1. cesium thallium hafnium fluoride CsTlHfF6 [P312]: GGA-PBEsol elastic stiffness constant C33 12.50 GPa, elastic stiffness constant C44 6.67 GPa, Poisson's ratio (Voigt–Reuss–Hill average) 0.345, longitudinal acoustic velocity (polycrystalline average) 2.150 km/s, polycrystalline transverse sound velocity 1.045 km/s, θD^el 121.8 K
2. LuZrSbO6 [P312]: GGA-PBEsol elastic stiffness constant C33 171.7 GPa, elastic stiffness constant C44 86.48 GPa, Poisson's ratio (Voigt–Reuss–Hill average) 0.293, longitudinal acoustic velocity (polycrystalline average) 6.063 km/s, polycrystalline transverse sound velocity 3.280 km/s, θD^el 464.9 K
3. Ga3BN2P2 [P-4m2]: GGA-PBEsol elastic stiffness constant C33 226.8 GPa, elastic stiffness constant C44 118.5 GPa, Poisson's ratio (Voigt–Reuss–Hill average) 0.240, hardness (Vickers, empirical estimate) 13.86 GPa, longitudinal acoustic velocity (polycrystalline average) 7.458 km/s, polycrystalline transverse sound velocity 4.363 km/s
4. NaCa2SbO [P4/mmm]: DFT-LDA elastic stiffness constant C33 122.8 GPa, elastic stiffness constant C44 48.33 GPa, Poisson's ratio (Voigt–Reuss–Hill average) 0.187, longitudinal acoustic velocity (polycrystalline average) 5.701 km/s, polycrystalline transverse sound velocity 3.537 km/s, θD^el 427.7 K
5. lanthanum gallium aluminum germanide La2GaAl2Ge [P-6m2]: rev-vdW-DF2 elastic stiffness constant C33 98.36 GPa, elastic stiffness constant C44 60.56 GPa, Poisson's ratio (Voigt–Reuss–Hill average) 0.195, longitudinal acoustic velocity (polycrystalline average) 5.061 km/s, polycrystalline transverse sound velocity 3.117 km/s, θD^el 354.3 K
6. Fr2HfF6 [P-3m1]: GGA-PBEsol elastic stiffness constant C33 26.76 GPa, elastic stiffness constant C44 10.31 GPa, Poisson's ratio (Voigt–Reuss–Hill average) 0.306, longitudinal acoustic velocity (polycrystalline average) 2.278 km/s, polycrystalline transverse sound velocity 1.204 km/s, θD^el 146.6 K
7. Ba-La-Mg compound Ba10LaMg [I4/mmm]: r²SCAN elastic stiffness constant C33 8.30 GPa, elastic stiffness constant C44 10.07 GPa, Poisson's ratio (Voigt–Reuss–Hill average) 0.271, longitudinal acoustic velocity (polycrystalline average) 2.026 km/s, polycrystalline transverse sound velocity 1.136 km/s, θD^el 97.40 K
8. NaScCuAgCl6 [R3]: HSEsol+SOC elastic stiffness constant C33 41.52 GPa, elastic stiffness constant C44 10.26 GPa, highest Γ-point phonon frequency of the simulation cell 312.2 cm-1, Poisson's ratio (Voigt–Reuss–Hill average) 0.345, longitudinal acoustic velocity (polycrystalline average) 3.746 km/s, polycrystalline transverse sound velocity 1.822 km/s
9. Cs4TeHI [I4mm]: rev-vdW-DF2 elastic stiffness constant C33 21.19 GPa, elastic stiffness constant C44 3.68 GPa, Poisson's ratio (Voigt–Reuss–Hill average) 0.309, longitudinal acoustic velocity (polycrystalline average) 2.173 km/s, polycrystalline transverse sound velocity 1.142 km/s, θD^el 105.3 K
10. potassium lead antimonide KPbSb [P63mc]: DFT-LDA elastic stiffness constant C33 28.81 GPa, elastic stiffness constant C44 15.42 GPa, Poisson's ratio (Voigt–Reuss–Hill average) 0.256, longitudinal acoustic velocity (polycrystalline average) 2.689 km/s, polycrystalline transverse sound velocity 1.539 km/s, θD^el 155.8 K
11. hafnium aluminum oxide Hf2AlO [P63/mmc]: GGA-PBEsol elastic stiffness constant C33 236.4 GPa, elastic stiffness constant C44 103.5 GPa, Poisson's ratio (Voigt–Reuss–Hill average) 0.265, longitudinal acoustic velocity (polycrystalline average) 5.045 km/s, polycrystalline transverse sound velocity 2.852 km/s, θD^el 381.6 K
12. Zr-Ru-Ni-Ga compound Zr3Ru2NiGa3 [P-62m]: GGA-PBEsol elastic stiffness constant C33 206.6 GPa, elastic stiffness constant C44 91.64 GPa, Poisson's ratio (Voigt–Reuss–Hill average) 0.320, longitudinal acoustic velocity (polycrystalline average) 5.465 km/s, polycrystalline transverse sound velocity 2.812 km/s, θD^el 371.3 K